Simulation summary

When an isolated system of one neutral nickel atom and one neutral osmium atom (unrestricted formalism, lowest electronic state obtained) is calculated with scalar-relativistic r2SCAN, the expectation value of S² at a separation of 0.8 Å is 2.10, the expectation value of S² at a separation of 0.9 Å is 2.16, the expectation value of S² at a separation of 1 Å is 2.20, the expectation value of S² at a separation of 1.1 Å is 2.20, the expectation value of S² at a separation of 1.2 Å is 2.17 and the expectation value of S² at a separation of 1.3 Å is 2.11.